We ran DFT (r2SCAN) on rhombohedral TiPd$_{4}$Al$_{3}$ [R$\bar{3}$m] and found that its unscreened free-carrier plasma energy ħω_p is 3.54 eV, its minimum unscreened plasma energy over polarizations is 3.48 eV, its first (lowest) plasmon energy is 16.18 eV, its −ε′/ε″ (633 nm) is 0.38, its solar energy absorption of an opaque layer is 41 % and its luminous transmittance T$_{lum}$ for a 10 nm thin film is 31 %.
We ran DFT (r2SCAN) on tetragonal CsV$_{2}$OS$_{2}$ [P4/mmm] and found that its unscreened free-carrier plasma energy ħω_p is 1.73 eV, its minimum unscreened plasma energy over polarizations is 0.01 eV, its first (lowest) plasmon energy is 0.78 eV, its interband absorption edge is 1.98 eV, its width of the transparent window on the high-energy side of the plasmon is 1.20 eV and its solar energy absorption of an opaque layer is 78 %.
When rhombohedral Li$_{3}$Pd$_{2}$Ga$_{3}$ [R3m] is calculated with DFT (r2SCAN), the unscreened free-carrier plasma energy ħω_p is 6.88 eV, the minimum unscreened plasma energy over polarizations is 6.29 eV, the first (lowest) plasmon energy is 13.81 eV, the −ε′/ε″ (633 nm) is 1.8, the solar energy absorption of an opaque layer is 25 % and the luminous transmittance T$_{lum}$ for a 10 nm thin film is 47 %.
When tetragonal La$_{2}$Pt$_{4}$GeAs$_{3}$ [P$\bar{4}$m2] is calculated with DFT (r2SCAN), the unscreened free-carrier plasma energy ħω_p is 3.93 eV, the minimum unscreened plasma energy over polarizations is 2.94 eV, the first (lowest) plasmon energy is 13.62 eV, the solar energy absorption of an opaque layer is 48 %, the luminous transmittance T$_{lum}$ for a 10 nm thin film is 28 % and the spectral width of the hyperbolic regime is 0.00 eV.
When tetragonal YSc$_{2}$Ni$_{2}$ [P4/mbm] is calculated with DFT (r2SCAN), the unscreened free-carrier plasma energy ħω_p is 2.62 eV, the minimum unscreened plasma energy over polarizations is 2.20 eV, the first (lowest) plasmon energy is 12.32 eV, the −ε′/ε″ (633 nm) is 0.27, the solar energy absorption of an opaque layer is 40 % and the luminous transmittance T$_{lum}$ for a 10 nm thin film is 25 %.
We ran DFT (r2SCAN) on tetragonal YNiSb$_{2}$ [P4/nmm] and found that its unscreened free-carrier plasma energy ħω_p is 4.27 eV, its minimum unscreened plasma energy over polarizations is 2.47 eV, its first (lowest) plasmon energy is 15.52 eV, its −ε′/ε″ (633 nm) is 0.11, its solar energy absorption of an opaque layer is 40 % and its luminous transmittance T$_{lum}$ for a 10 nm thin film is 34 %.
When orthorhombic SrNi$_{2}$Si$_{3}$ [Cmcm] is calculated with DFT (r2SCAN), the unscreened free-carrier plasma energy ħω_p is 2.31 eV, the minimum unscreened plasma energy over polarizations is 1.78 eV, the first (lowest) plasmon energy is 16.34 eV, the −ε′/ε″ (633 nm) is 0.06, the solar energy absorption of an opaque layer is 44 % and the luminous transmittance T$_{lum}$ for a 10 nm thin film is 26 %.
We ran r²SCAN+rVV10 on monoclinic BiTi$_{2}$Se$_{6}$ [C2/m] and found that its unscreened free-carrier plasma energy ħω_p is 2.12 eV, its minimum unscreened plasma energy over polarizations is 1.16 eV, its first (lowest) plasmon energy is 7.00 eV, its solar energy absorption of an opaque layer is 60 %, its luminous transmittance T$_{lum}$ for a 10 nm thin film is 42 % and its spectral width of the hyperbolic regime is 0.00 eV.